Calculated properties

TASK on r2SCAN geometries predicts that Pb-doped 4H-SiC (P6₃mc, 1.56% of C sites substituted, 7.6×10²⁰ cm⁻³) (ordered neutral h-site dopants, 4 Si neighbors, undoped-host lattice (r2SCAN), site sym. 3m, w/o SOC) (remark: the same calculation in HSE06 missed its lab check; another form is close in energy, and other methods may prefer it; other states lie between the host-like edges) has a calculated change in the band gap on doping (between the host-like band edges) of 0.100 eV.

r2SCAN predicts that Ge-doped InSb (F-43m, 2.3×10²⁰ cm⁻³, 1.56% of Sb sites substituted) (non-SOC calculation, ordered array of charge-neutral dopants, undoped r2SCAN+rVV10 cell parameters) (remark: the same calculation in HSE06 missed its lab check) has a calculated change in the band gap on doping (between the host-like band edges) of -0.019 eV.